Simulation summary

Within r2SCAN meta-GGA, La1 Sc2 Zn1 (P4mm) is found to have an energy of formation of -0.1 eV/atom.

Within r2SCAN meta-GGA, C1 Si2 (I4<sub>1</sub>/amd) is found to have an energy of formation of 0.2 eV/atom.

Within optPBE-vdW, Cl6 Li1 Ru1 (P-1) (remark: doubtful: it includes the strain energy of another functional's geometry) is found to have an energy of formation of -1.0 eV/atom.

As2 In4 N1 P1 (I-4) was studied in PET-OMat-S (machine-learned potential), where its energy of formation equals -0.1 eV/atom.

Hg1 In2 Te4 (P-42m) was studied in AM05, where its energy of formation equals -0.3 eV/atom.

Within r2SCAN meta-GGA, Cd1 Cs2 La2 Te6 Zn1 (Amm2) is found to have an energy of formation of -1.4 eV/atom.

Within PBEsol+D3, In2 O6 Zn3 (R3m) is found to have an energy of formation of -1.6 eV/atom.

Within HSE06 hybrid DFT, C2 Ga1 Ta3 (P6<sub>3</sub>/mmc) is found to have an energy of formation of -0.7 eV/atom.

Within r2SCAN meta-GGA, Hf1 Na2 Rb2 S4 (C222) is found to have an energy of formation of -1.5 eV/atom.

In3 Ir1 La4 (Pmm2) was studied in MACE-MPA-0 (machine-learned potential) (remark: doubtful: it relaxed to a cell whose proportions differ from the given one's by over 8%), where its energy of formation equals -0.5 eV/atom.

Within GGA-PBEsol, SrCuPdGa2 (I-4m2) is found to have an energy of formation of -0.5 eV/atom.

Ge1 N2 Nb4 P1 (P-6m2) was studied in r2SCAN meta-GGA, where its energy of formation equals -0.9 eV/atom.

Within DFT-LDA, Ta2W2Mo (I4mm) is found to have an energy of formation of -0.1 eV/atom.

Within PET-OMat-S (machine-learned potential), Ni2 Pt2 W1 (C2/m) is found to have an energy of formation of -0.2 eV/atom.

O6 Sn1 Ti1 Zn2 (R3) was studied in r2SCAN+rVV10, where its energy of formation equals -2.2 eV/atom.

Within HSE06 hybrid DFT, In1 Ir1 O4 (I4<sub>1</sub>md) is found to have an energy of formation of -0.9 eV/atom.